We ran r²SCAN+rVV10 on Y3MgIn4Te8 [R-3m] and found that its absorption cross section per particle volume (C_abs/V) for a small sphere immersed in water, 400 to 700 nm is 4.7 μm²/μm³ and its absorption cross section per particle volume (C_abs/V) for a small sphere immersed in water, 700 to 1350 nm is 1.8 μm²/μm³.
We ran r2SCAN on Yb2IrGe2 [C2/m] and found that its absorption cross section per particle volume (C_abs/V) for a small sphere immersed in water, 400 to 700 nm is 17 μm²/μm³ and its absorption cross section per particle volume (C_abs/V) for a small sphere immersed in water, 700 to 1350 nm is 6.4 μm²/μm³.
We ran r2SCAN on Y2PdPt [Pmc21] and found that its absorption cross section per particle volume (C_abs/V) for a small sphere immersed in water, 400 to 700 nm is 19 μm²/μm³ and its absorption cross section per particle volume (C_abs/V) for a small sphere immersed in water, 700 to 1350 nm is 6.8 μm²/μm³.
We ran r2SCAN on Ca3Ni4Ga7 [C2/m] and found that its absorption cross section per particle volume (C_abs/V) for a small sphere immersed in water, 400 to 700 nm is 18 μm²/μm³ and its absorption cross section per particle volume (C_abs/V) for a small sphere immersed in water, 700 to 1350 nm is 4.7 μm²/μm³.
We ran r2SCAN on ScCo2As2 [P4/nmm] and found that its absorption cross section per particle volume (C_abs/V) for a small sphere immersed in water, 400 to 700 nm is 14 μm²/μm³ and its absorption cross section per particle volume (C_abs/V) for a small sphere immersed in water, 700 to 1350 nm is 6.6 μm²/μm³.
When MoNiIr2 [Pmmn] is calculated with r2SCAN, the absorption cross section per particle volume (C_abs/V) for a small sphere immersed in water, 400 to 700 nm is 6.1 μm²/μm³ and the absorption cross section per particle volume (C_abs/V) for a small sphere immersed in water, 700 to 1350 nm is 2.7 μm²/μm³.
When Y4Ag2In5 [P2/m] is calculated with r2SCAN, the absorption cross section per particle volume (C_abs/V) for a small sphere immersed in water, 400 to 700 nm is 18 μm²/μm³ and the absorption cross section per particle volume (C_abs/V) for a small sphere immersed in water, 700 to 1350 nm is 6.7 μm²/μm³.
We ran r2SCAN on CaPd2As2 [I4/mmm] and found that its absorption cross section per particle volume (C_abs/V) for a small sphere immersed in water, 400 to 700 nm is 19 μm²/μm³ and its absorption cross section per particle volume (C_abs/V) for a small sphere immersed in water, 700 to 1350 nm is 10 μm²/μm³.
We ran r2SCAN on CaLaCuGa [F-43m] and found that its absorption cross section per particle volume (C_abs/V) for a small sphere immersed in water, 400 to 700 nm is 22 μm²/μm³ and its absorption cross section per particle volume (C_abs/V) for a small sphere immersed in water, 700 to 1350 nm is 7.2 μm²/μm³.
We ran r2SCAN on HfCo2Au [P4/mmm] and found that its absorption cross section per particle volume (C_abs/V) for a small sphere immersed in water, 400 to 700 nm is 7.8 μm²/μm³ and its absorption cross section per particle volume (C_abs/V) for a small sphere immersed in water, 700 to 1350 nm is 2.4 μm²/μm³.
When Y8Si3Te4S [R-3m] is calculated with r²SCAN+rVV10, the absorption cross section per particle volume (C_abs/V) for a small sphere immersed in water, 400 to 700 nm is 15 μm²/μm³ and the absorption cross section per particle volume (C_abs/V) for a small sphere immersed in water, 700 to 1350 nm is 6.2 μm²/μm³.
When Ti5CrFe4 [P4/mmm] is calculated with r2SCAN, the absorption cross section per particle volume (C_abs/V) for a small sphere immersed in water, 400 to 700 nm is 7.1 μm²/μm³ and the absorption cross section per particle volume (C_abs/V) for a small sphere immersed in water, 700 to 1350 nm is 3.0 μm²/μm³.
When La2Ga2Se [R-3m] is calculated with r²SCAN+rVV10, the absorption cross section per particle volume (C_abs/V) for a small sphere immersed in water, 400 to 700 nm is 17 μm²/μm³ and the absorption cross section per particle volume (C_abs/V) for a small sphere immersed in water, 700 to 1350 nm is 6.0 μm²/μm³.
We ran r2SCAN on Ti4AuSnC2 [P-6m2] and found that its absorption cross section per particle volume (C_abs/V) for a small sphere immersed in water, 400 to 700 nm is 14 μm²/μm³ and its absorption cross section per particle volume (C_abs/V) for a small sphere immersed in water, 700 to 1350 nm is 5.4 μm²/μm³.
We ran r2SCAN on ZrRhCu [Cmcm] and found that its absorption cross section per particle volume (C_abs/V) for a small sphere immersed in water, 400 to 700 nm is 13 μm²/μm³ and its absorption cross section per particle volume (C_abs/V) for a small sphere immersed in water, 700 to 1350 nm is 5.5 μm²/μm³.
We ran r2SCAN on CrFe2B4 [Immm] and found that its absorption cross section per particle volume (C_abs/V) for a small sphere immersed in water, 400 to 700 nm is 13 μm²/μm³ and its absorption cross section per particle volume (C_abs/V) for a small sphere immersed in water, 700 to 1350 nm is 4.6 μm²/μm³.
When HfFeNiAl [F-43m] is calculated with r2SCAN, the absorption cross section per particle volume (C_abs/V) for a small sphere immersed in water, 400 to 700 nm is 15 μm²/μm³ and the absorption cross section per particle volume (C_abs/V) for a small sphere immersed in water, 700 to 1350 nm is 6.6 μm²/μm³.
When Mg4Ag3Ga2 [C2/m] is calculated with r2SCAN, the absorption cross section per particle volume (C_abs/V) for a small sphere immersed in water, 400 to 700 nm is 10 μm²/μm³ and the absorption cross section per particle volume (C_abs/V) for a small sphere immersed in water, 700 to 1350 nm is 2.4 μm²/μm³.
When Hf4CuGaC2 [P-6m2] is calculated with r2SCAN, the absorption cross section per particle volume (C_abs/V) for a small sphere immersed in water, 400 to 700 nm is 17 μm²/μm³ and the absorption cross section per particle volume (C_abs/V) for a small sphere immersed in water, 700 to 1350 nm is 6.3 μm²/μm³.
We ran r2SCAN on Y4PtPSe2 [P2/m] and found that its absorption cross section per particle volume (C_abs/V) for a small sphere immersed in water, 400 to 700 nm is 11 μm²/μm³ and its absorption cross section per particle volume (C_abs/V) for a small sphere immersed in water, 700 to 1350 nm is 17 μm²/μm³.
When ScNi3Al9 [R32] is calculated with r2SCAN, the absorption cross section per particle volume (C_abs/V) for a small sphere immersed in water, 400 to 700 nm is 9.2 μm²/μm³ and the absorption cross section per particle volume (C_abs/V) for a small sphere immersed in water, 700 to 1350 nm is 4.1 μm²/μm³.
We ran r2SCAN on Ti3NbAu2C2 [P3m1] and found that its absorption cross section per particle volume (C_abs/V) for a small sphere immersed in water, 400 to 700 nm is 15 μm²/μm³ and its absorption cross section per particle volume (C_abs/V) for a small sphere immersed in water, 700 to 1350 nm is 5.2 μm²/μm³.
We ran r2SCAN on Tb2Pd2Sn [P4/mbm] and found that its absorption cross section per particle volume (C_abs/V) for a small sphere immersed in water, 400 to 700 nm is 16 μm²/μm³ and its absorption cross section per particle volume (C_abs/V) for a small sphere immersed in water, 700 to 1350 nm is 6.5 μm²/μm³.
When Sr3PdAl3Si2 [P-62m] is calculated with r2SCAN, the absorption cross section per particle volume (C_abs/V) for a small sphere immersed in water, 400 to 700 nm is 16 μm²/μm³ and the absorption cross section per particle volume (C_abs/V) for a small sphere immersed in water, 700 to 1350 nm is 5.0 μm²/μm³.